Computed values

formula  symmetry  method  remark  Ca$_2$SnO$_4$–Ca$_2$SnS$_4$ mixing energy (Pbam endmembers as reference) [meV atom⁻¹]
Ca$_4$Sn$_2$S$_3$O$_5$  No. 6  DFT (LDA)  doubtful: it includes the strain energy of another functional's geometry  135.1